Ge-fresnoite (Ba2TiGe2O8) (P4bm): theory against experiment

Density. Calculations give 4.8 g/cm³ with r²SCAN and 4.88 g/cm³ with r²SCAN+rVV10. In the lab it is 4.89 g/cm³ (fresnoite type, powder, X-ray).